Calculated properties

| formula | space group | functional | optical absorption edge at 1 μm⁻¹ (direct transitions only) [eV] | calculated absorption edge offset above Eg [eV] | optical absorption edge at 10 μm⁻¹ (direct transitions only) [eV] | direct contribution to the absorption coefficient at 589 nm [per μm] | limiting efficiency of a 0.5-micrometre-thick solar cell based on the direct absorption spectrum [%] |
|---|---|---|---|---|---|---|---|
| (C4H4N2)(C4H4O4) | P-1 | r2SCAN+rVV10 shifted to the HSE06 gap | 4.47 | 0.08 | 4.97 | 0.00 | 0.0 |
| SrCoPaO5 | C2/c | r2SCAN+U shifted to the HSE06 gap | 3.15 | 0.06 | 3.69 | 0.00 | 2.8 |
| vanadium diiodide | R-3m | r2SCAN+U+rVV10 shifted to the HSE06 gap | 3.75 | 0.08 | 3.97 | 0.00 | 0.4 |
| Na3GdB2O6 | P21/c | r2SCAN shifted to the HSE06 gap | 6.09 | 0.45 | 6.80 | 0.00 | 0.0 |
| C11H9Cl2N3O | P-1 | r2SCAN+rVV10 shifted to the HSE06 gap | 4.51 | 0.10 | 4.71 | 0.00 | 0.0 |
| indium vanadium oxide (InV3O9) | C2/c | r2SCAN shifted to the HSE06 gap | 4.30 | 0.09 | 4.45 | 0.00 | 0.0 |
| ordered K0.4Li0.6F | Amm2 | r2SCAN shifted to the HSE06 gap | 8.71 | 0.09 | 9.36 | 0.00 | 0.0 |
| Al2CdBr6Cl2 | P-3 | r2SCAN+rVV10 shifted to the HSE06 gap | 4.61 | 0.25 | 4.85 | 0.00 | 0.0 |